First-principles data

Compound, Symmetry, System, Functional, Remark, Result
the reaction Ni(CH2CHCH2)2* → Ni(CH2CHCH2)* + CH2CHCH2* on Ni-terminated δ-Ni2Si(100) (axes b < a < c) precovered with 4.8 I per nm², -, 1.05 nm² cell, harmonic transition-state theory on rev-vdW-DF2, "this method missed its lab check on clean surfaces' barriers; the layer rearranges into a higher form than its reference, and a lower one may exist; may be too fast, as any rise to the separated fragments isn't counted", "log10 of the reaction probability per collision from the gas (300 °C, if the layer doesn't block it) -0.4"
anatase TiO2(001) hydroxylated to 4.7 terminal OH groups/nm², -, "O atom (bonded to C and Hf) of intact adsorbed Hf(OMe)4, adsorbate coverage of 0.78 per nm²", HSE06 ΔSCF on r²SCAN+rVV10 geometries, "its lab check passed, but had no case like this; the real surface's full reconstruction is left out", "core-level O 1s binding energy (from the vacuum level of the adsorbate-free surface, calibrated to one measured line) 536.95 eV; core-level O 1s binding-energy shift (relative to the substrate's own line) 1.19 eV"
MoP, No. 187, "self-supporting film (orientation (0001), thickness 3.02 nm), 19-atomic-layer slab, Mo termination on both surfaces, ordered H overlayer adsorbed on the upper one at a coverage of 5.5 atoms/nm², 300 K, current ∥ [1-100]", PBEsol + non-self-consistent spin-orbit coupling on rescaled r²SCAN geometries, not checked against measurements, ballistic conductance per width 22.2 G₀/nm; ballistic conductance per cross-sectional area 0.573 ×10¹⁵ S/m²; ratio to the bulk's ballistic conductance per area 0.925; ratio to the bulk's conductivity (at the same constant relaxation time) 0.620; ratio to the clean film's ballistic conductance (along the same crystal direction) 0.922
"α-quartz SiO2(10-10) with 7.6 vicinal silanols per nm², after replacing 0.8 OH per nm² by Cl", -, 1.31 nm² cell, rev-vdW-DF2//r²SCAN+rVV10, -, shift of the vacuum level from the unmodified surface (against the potential deep in the slab) 0.07 eV
surface obtained by adding 8.4 Cl atoms per nm² to bare Cu(110), -, "recoil ejection of CuCl from the surface, whole CuCl group kicked away from the surface along its normal, ligands shared with neighbours included, 7 Cu-Cu, 1 Cu-Cl and 2 Cl-Cu surface bonds, Cu 1.82 Å below the topmost atom, 0.72 nm² slab cell at 0 K", r²SCAN+rVV10 on r²SCAN geometries, the same calculation in r2SCAN missed its lab check on differences between elements' cohesive energies, frozen-atom removal energy (to take neutral CuCl far away with every atom frozen) 4.48 eV
Ru2Al3, No. 139, P interstitial migration, r²SCAN+rVV10 on rescaled r²SCAN geometries, not checked against measurements, migration barrier for diffusion in three dimensions (without zero-point energy) 2.42 eV; migration barrier for diffusion in three dimensions (with zero-point energy from r2SCAN) 2.40 eV
RhAl, Pm-3m, "Fe on Rh's site at the antiphase boundary on (110), with a shift of 1/2[1-11], after sliding sideways from the ideal structure", r2SCAN, -, Bader charge of Fe (on the site nearest the fault plane) -0.58 e; distance from Fe to its nearest atom (on the site nearest the fault plane) 2.57 Å; Bader charge of Fe (far from the fault) -1.49 e; distance from Fe to its nearest atom (far from the fault) 2.522 Å; relaxation volume (far from the fault) -3.3 Å³
VSi2, No. 180, "N interstitial migration, highest-energy transition state of (001) in-plane migration, N with 3 Si and 2 V neighbors", r2SCAN, -, Bader charge of N -1.95 e; Bader volume of N 10.1 Å³
clean (111) surface of silicon in its 2×2 adatom reconstruction, -, "reaction B(CH3)3(g) → B(CH3)2* + CH3* (dissociative adsorption; B(CH3)2 goes to the Si rest atom and CH3 to the Si adatom) at an adatom and the nearest rest atom (bare Si and bare Si), 1.54 nm² supercell", HSE06-D3(BJ)//r²SCAN+rVV10, r2SCAN+rVV10 missed its lab check on barriers, activation barrier (from the adsorbed state) 0.80 eV; transition-state energy (relative to the separated reactants) 0.07 eV; reverse barrier 2.00 eV; overall barrier (largest rise from any state to a later one) 0.80 eV
alpha-Al2O3, R-3c, "Mg on Al's site next to Mg on Al's site, charge 0, spin 1, about Ci symmetry, nucleus: O with 3 Al at 1.82 to 1.94 Å and 1 Mg at 1.94 Å, 2.86 Å from the atom with the most spin, mean of 2 alike", HSE06, -, principal ¹⁷O hyperfine value (smallest in size) 0.90 MHz; principal ¹⁷O hyperfine value (middle in size) 1.83 MHz; principal ¹⁷O hyperfine value (largest in size) -6.09 MHz; core-polarization part of the isotropic ¹⁷O hyperfine coupling 2.23 MHz
H2O on Mo(321) with 3.6 preadsorbed N(CH3)2 per nm², -, supercell area of 1.11 nm², rev-vdW-DF2, -, net Bader charge on the adsorbate -0.10 e; work function change on adsorption 0.02 eV; highest harmonic wavenumber of the adsorbate 3425 cm-1
gaseous RhCp(OH2), -, name: aqua(cyclopentadienyl)rhodium, G0W0@ωB97X-D3(BJ)//ωB97X-D3(BJ), not checked against measurements, "binding energy of occupied level 13 (counted from the highest, with levels of like energy grouped) 16.3 eV; binding energy of occupied level 14 (counted from the highest, with levels of like energy grouped) 16.9 eV; binding energy of occupied level 15 (counted from the highest, with levels of like energy grouped) 17.4 eV; binding energy of occupied level 16 (counted from the highest, with levels of like energy grouped) 20.1 eV; binding energy of occupied level 17 (counted from the highest, with levels of like energy grouped) 21.8 eV; binding energy of occupied level 18 (counted from the highest, with levels of like energy grouped) 26.2 eV"
reaction Ru(chd)(CO)3* → Ru(CO)3* + chd* on Ru(10-15) precovered with 5.9 CO per nm², -, "1.69 nm² cell, chd: 1,3-cyclohexadiene", r²SCAN+rVV10//rev-vdW-DF2, "the same calculation in rev-vdW-DF2 missed its lab check on clean surfaces' barriers; the barrier may be far too high, as the path may not begin at the reactant's lowest pose; DFT didn't follow the whole path", activation barrier from the adsorbed reactant 1.12 eV
low-k organosilicate glass (SiCOH) with a 1:1 CH3:Si ratio (Si22C22O33H66 supercell), -, "reaction Si-CH3 + H2S → Si-SH + CH4 of one molecule with one Si-CH3 bond, at a representative bond of 1.84 Å, the attacked Si has O at 1.62, 1.63 and 1.63 Å and C at 1.84 Å, the leaving C has 3 H and 1 Si at angles of 111°, 111°, 111° to the bond", transition-state theory on r²SCAN+rVV10, not checked against measurements; the glass is a bond-switching model; no tunnelling or back reaction, "log10 of the prefactor in s⁻¹ (including the zero-point term, 25 °C) 12.7; log10 of the rate constant in s⁻¹ (once the molecule is beside the bond, 400 °C) -7.0; log10 of the rate per bond in s⁻¹ (in equilibrium with the gas at 1 bar, 400 °C) -12.5; log10 of the prefactor in s⁻¹ (including the zero-point term, 400 °C) 12.2; log10 of the rate constant in s⁻¹ (once the molecule is beside the bond, 900 °C) 1.0; log10 of the rate per bond in s⁻¹ (in equilibrium with the gas at 1 bar, 900 °C) -4.8"
one Pb adatom on free-standing monolayer 1T-PtSe2 with one Pt vacancy, -, -, RPBE on r²SCAN+rVV10 geometries, not checked against measurements; the atom pulls one of the sheet's from its place; leaving the opening costs more, barrier to pass through the sheet from where it lands (from above) 1.10 eV; barrier to pass through the sheet from where it lands (from below) 0.88 eV
Mo2N, I41/amd, Fe migration by the interstitial mechanism, r2SCAN, -, Bader charge of Fe (at the transition state) 0.04 e; magnetic moment of Fe (at the transition state) 1.01 μB; relaxation volume (at the transition state) 14.5 Å³; shortest Fe-N distance (at the transition state) 2.02 Å; shortest Fe-Mo distance (at the transition state) 2.12 Å
C on N's site with added H near the interface of SiO2 on the polar faces of GaN, -, "3.9 Å deep in GaN, interface 1, Ga-face (0001) GaN/SiO2", HSE06, one site in one model; not checked against measurements, passivation reaction energy (negative if exothermic) exchanging atoms with H2 molecules (Fermi level at mid-gap of GaN) -0.39 eV
ligand redistribution TaH(CH3)2Cl2(g) + BH3(g) → TaH2(CH3)Cl2(g) + BH2CH3(g), -, -, ωB97M-V//ωB97X-D3(BJ), -, Eckart tunneling factor at the highest transition state (100 °C) 1; Eckart tunneling factor at the highest transition state (200 °C) 1; Eckart tunneling factor at the highest transition state (300 °C) 1; Eckart tunneling factor at the highest transition state (400 °C) 1
zinc-blende InP, -, "Ru atom occupying an In lattice site (Ru_In), net spin moment: 1 μB for charge 0, 2 μB for charge -1", DD-r²SCAN, -, transition level above valence band (0/-1) 1.31 eV; transition level below conduction band (0/-1) 0.17 eV
gas-phase dissociation PH(NEtMe)2 → PH(NEtMe) + NEtMe, -, -, CCSD(T)//ωB97X-D3(BJ), not checked against measurements, bond dissociation energy at 0 K 2.89 eV
3C-SiC, F-43m, "Al on Si's site next to Al on Si's site, 3C polytype, charge -1, spin 1/2, about C2v symmetry, nucleus: Si with 4 C at 1.87 to 1.90 Å, 4.78 Å from the atom with the most spin, mean of 2 alike", HSE06, -, net spin on the atom (in its Voronoi cell) 0.008 electrons; net p spin on the atom (in its PAW sphere) 0.004 electrons; net d spin on the atom (in its PAW sphere) 0.004 electrons
an adlayer of NH2 on Al-terminated D023-ZrAl3(110), -, 1.47 nm² cell, rev-vdW-DF2, "the surface itself rearranges; at best metastable in rev-vdW-DF2; lies above a mixture of thinner and denser layers in rev-vdW-DF2; may be far too high, as forms that rebuild the surface were set aside", work function (15.0 per nm²) 2.23 eV; mean Bader charge per adsorbate (15.0 per nm²) -0.88 e
SiBr3Cl* on Si-terminated HfSi(210) (cell axes b < c < a), -, -, optB88-vdW//rev-vdW-DF2, the same calculation in rev-vdW-DF2 missed its lab check on binding energies, harmonic free energy of adsorption at 10 Pa (200 °C) 0.33 eV; harmonic free energy of adsorption at 10 Pa (300 °C) 0.59 eV; harmonic free energy of adsorption at 10 Pa (400 °C) 0.84 eV
the gas-phase ligand exchange GaH2F + SiH4 → GaH3 + SiH3F, -, -, PBE0-D3(BJ)//ωB97X-D3(BJ), not checked against measurements, reaction enthalpy at 298 K -19.1 kJ/mol